Calculated properties

Crystal, Symmetry, Theory, Formation energy [eV/atom]
Ba2ZnCd, P4/mmm, hybrid DFT (HSE06), -0.2
W2Ga, "I4/mcm, #140", PET-OMat-S (machine-learned potential), 0.3